DFT results

| compound | functional | adatom–Ni bond length (shortest) at the most stable site [Å] | h$_{ad}$ at the global-minimum site (zero at the clean surface's outermost atom) [Å] | q$_{Bader}$ at the most stable adsorption site [e] | absolute Hirshfeld spin moment of the adatom at its most stable site [μ_B] | ΔE$_{hcp}$-fcc [eV] |
|---|---|---|---|---|---|---|
| Ir/Ni(111) (single adatom, 1.5% biaxial tensile strain) | RPBE | 2.34 | 1.76 | -0.33 | 1.59 | -0.020 |